Q: What does r2SCAN+U+rVV10 give for TlGd2CuO4 (space group P21/m)?
A: The magnetic moment is 0.00 μB/atom.

Q: What does r2SCAN+rVV10 give for KZr6Te2 (space group I4/mmm, No. 139)?
A: The magnetic moment is 0.00 μB/atom.

Task: estimate the r²SCAN result for ScCoRu (space group P4122, No. 91).
Answer: magnetic moment 0.50 μB/atom

Task: estimate the r2SCAN+rVV10 result for CdHfN2 (space group R-3m).
Answer: magnetic moment 0.00 μB/atom